Simulation summary

optPBE-vdW run on β-GaSe (P63/mmc), Co substituting for Se, 1 in 16 (remark: doubtful) finished: net spin moment of the cell = 1.002 μB
r2SCAN+D3(BJ) run on ordered InP0.75Sb0.25 (R3m, no. 160), neutral P vacancy (site 3 of 3), cell size N_atoms = 32 (remark: doubtful) finished: net spin moment of the cell = 0.481 μB, largest spin moment on one atom = 0.077 μB
vdW-DF run on BaWO4 (C2/c), Sn substituting for W, 1 in 4 finished: net spin moment of the cell = 2 μB, largest spin moment on one atom = 0.758 μB
r²SCAN run on Sc7CoBr12 (R-3, no. 148), Se on the Br site (site 1 of 2), Se doping level: 4.17% finished: net spin moment of the cell = 1 μB, largest spin moment on one atom = 0.256 μB
GGA-PBEsol run on BaLaF5 (C2/c), neutral La-on-Ba antisite, 28-atom cell finished: net spin moment of the cell = 1 μB, largest spin moment on one atom = 0.250 μB
SCAN+rVV10 run on Ag2CrGaF8 (Cmmm, no. 65), neutral Ag vacancy, cell size N_atoms = 24 finished: net spin moment of the cell = 5 μB, largest spin moment on one atom = 2.734 μB
BLYP run on Cs2CoS2F (P-3m1, no. 164), neutral Co-on-S antisite defect, cell size N_atoms = 24 finished: net spin moment of the cell = 5 μB, largest spin moment on one atom = 1.194 μB
DFT-LDA run on SrIn2N2 (P6_3/mmc, no. 194), neutral In vacancy, cell size N_atoms = 40 finished: net spin moment of the cell = 1.001 μB, largest spin moment on one atom = 0.223 μB
r²SCAN run on W2MoAl3N6 (P3m1, no. 156), neutral N vacancy (site 2 of 6), cell size N_atoms = 48 (remark: doubtful) finished: net spin moment of the cell = 2.932 μB
MVS run on Na4NpO5 (I4/m, no. 87), N on the O site (6-fold site), on 1 of 15 sublattice sites finished: net spin moment of the cell = 4.003 μB, largest spin moment on one atom = 1.319 μB
HSEsol run on TiMo3C2N2 (P3m1, no. 156), neutral N vacancy (next to 6 Mo), cell size N_atoms = 32 finished: net spin moment of the cell = 4.342 μB, largest spin moment on one atom = 0.544 μB
r²SCAN run on Ca3VN3 (Cmcm, no. 63), Cd on the vanadium site, on 1 of 4 sublattice sites finished: net spin moment of the cell = 1 μB, largest spin moment on one atom = 0.365 μB
AM05 run on K2Li4AsSb (Pmm2, no. 25), Si on the Sb site, on 1 of 4 sublattice sites (remark: doubtful: the moment doesn't fit the electron count, so bands are partly filled on this k-mesh) finished: net spin moment of the cell = 0.777 μB, largest spin moment on one atom = 0.127 μB
GGA-PBEsol run on GdVO4 (I4_1/amd, no. 141), Se on the O site, on 1 of 24 sublattice sites finished: net spin moment of the cell = 42 μB, largest spin moment on one atom = 6.880 μB
GGA-PBEsol run on chalcopyrite AgAlSe2 (I-42d), Ta substituting for Al, 1 in 8 finished: net spin moment of the cell = 1.926 μB, largest spin moment on one atom = 1.007 μB
GGA-PBEsol run on ordered Sn0.0625Ge0.875Si0.0625 (R3m, no. 160), neutral Ge vacancy (site 9 of 14), cell size N_atoms = 48 (remark: doubtful) finished: net spin moment of the cell = 0.311 μB, largest spin moment on one atom = 0.037 μB